Simulation summary

1. Co₂Fe₂Ni₃ in Cm: SevenNet-l3i5 (machine-learned potential) bulk modulus K 179 GPa